Calculated properties

InGaN2 [Pna21] was studied in r²SCAN+rVV10, where its magnetic moment equals 0.0 μB/atom.

LaNi₂Cu₃(101̄0) [P6/mmm] was studied in the study of adsorption in HSE06+D4 (starting from r²SCAN's structures), where its adsorption energy of O by HSE06+D4 equals -1.95 eV, its adsorption energy of N by HSE06+D4 equals -0.91 eV and its adsorption energy of N less that of O by HSE06+D4 equals 1.04 eV.

CoTaTe₂ [P2₁/c] was studied in r²SCAN+rVV10, where its flatness of the equilibrium shape equals 4.44, its share of the equilibrium shape on its main form of face equals 68 % and its mean surface energy of the equilibrium shape equals 0.43 J/m².

Sc6Ni2In [Immm] was studied in r2SCAN, where its elongation of the equilibrium shape equals 1.03, its flatness of the equilibrium shape equals 1.036, its share of the equilibrium shape on its main form of face equals 15 %, its mean surface energy of the equilibrium shape equals 1.44 J/m², its formation energy of a 5 nm particle equals -0.166 eV per atom and its sphericity of the equilibrium shape equals 0.98.

The Brᵢ defect in La₂O₂(O₂) [C2/m] was studied in r²SCAN, against HSE06's band edges, where its defect's donor level, below the conduction-band bottom equals 3.82 eV, its defect's acceptor level, above the valence-band top equals 1.57 eV and its defect's deepest level, from the nearer band edge equals 1.57 eV.

La₄Ti₃O₁₂(0001) [R3̄] was studied in DD-RSH-CAM, as a correction to r²SCAN+rVV10, where its ionisation energy by DD-RSH-CAM equals 6.64 eV and its electron affinity by DD-RSH-CAM equals 1.16 eV.

Within PBEsol, Y₅Sb₃(101̄0) [P6₃/mcm] is found to have a work function of 3.8 eV.

The (110) surface of Al2GeTe [I-42d] was studied in RPBE, where its adsorption energy of CO by RPBE equals -0.35 eV.

Within r2SCAN, Zr₃RuSi₃ [Pnma] is found to have a density of 6.40 g/cm³, an energy above competing phases of 14 meV/atom, a cohesive energy of 6.31 eV/atom and a states at Fermi level of 0.51 per eV per atom.

Within r²SCAN, of the electrons alone, at long wavelengths, Ca2GeO4 [Pnma] is found to have a birefringence of 0.047 and a refractive index of 1.733.

Ba₂CuO₃(001) [Immm] was studied in r2SCAN, where its surface energy equals 0.5 J/m2.

Fe₇PtN₂ [P4/mmm] was studied in r2SCAN, where its volume equals 11 Å³/atom.

Measurements on Li2CeP2 (P-3m1) find a density of 3.41 g/cm³ (anti-Ce2O2S (La2O3) type). Within r2SCAN, Li₂CeP₂ [P3̄m1] is found to have a density of 3.61 g/cm³, an energy above competing phases of 10 meV/atom and a cohesive energy of 3.93 eV/atom.

Within HSEsol, Al₃₂Si₁₅CTe₁₆ [P4̄] is found to have a magnetic moment of 0.0 μB/atom.

lithium aluminum disulfide [I4̄2d] was studied in r2SCAN, where its magnetic moment equals 0.0 μB/atom.

CaMg11Zn12Se24 [Pm] was studied in HSEsol, where its calculated band gap with spin-orbit coupling equals 2.74 eV, its density equals 4.24 g/cm³ and its energy above competing phases equals 45 meV/atom.

Sr₂Pd₆Sn [C2/m] was studied in r²SCAN+rVV10, where its volume equals 20 Å³/atom.

Pb2Sb2Te5 [P-3m1] was studied in r²SCAN+rVV10, where its density equals 7.12 g/cm³, its energy above competing phases equals 13 meV/atom and its cohesive energy equals 2.96 eV/atom.

The Alᵢ defect in V₃Ga₂C [P4₁32] was studied in r2SCAN, where its binding energy of one added Al atom equals -5.93 eV, its voltage for one added Al atom equals -1.98 V, its volume that one added Al atom takes up equals 21.6 Å³ and its change of the cell's net moment with one Al atom added equals 0.00 μB.

Fe₅B₂ [C2/c] was studied in r2SCAN, where its shear modulus equals 86 GPa and its Young's modulus equals 226 GPa.

Within HSE06, Cu2BeGeTe4 [I-4] is found to have a calculated least direct gap of 1.11 eV, a density of 5.80 g/cm³ and an energy above competing phases of -8 meV/atom.

CaZn₂Al₂ [I4/mmm] was studied in r2SCAN, where its bulk modulus equals 69 GPa.

Within r2SCAN, calcium pyrotantalate [P2₁/c] is found to have a bulk modulus of 85 GPa.

Within r2SCAN, PbSnTe₂ [P4/mmm] is found to have a bulk modulus of 43 GPa.